At the PBEsol level, a triangular 10-atom Co island on the (0001) surface of Co in P63/mmc (unreconstructed, one layer high on the crystal's own sites, 6×6 cell, bounded by A steps (square microfacets)) shows an energy gain upon relaxation of 0.40 eV, a mean intra-island bond length of 2.413 Å, an average height above the clean terrace of 1.86 Å and a mean island-atom magnetic moment of 1.82 Bohr magnetons.